First-principles data

tetragonal HfZr4C5(1 1 0) in I4/mmm, 7.0 Å film by r²SCAN → mean nearest-neighbour distance 2.282 angstrom, film thickness measured between the outermost atomic centers 4.623 angstrom, minimum distance between any two atoms 2.223 angstrom
monoclinic B3PAsSb(0 1 0) in Cm, 8.5 Å film by GGA-PBEsol → surface energy 1.55 J/m²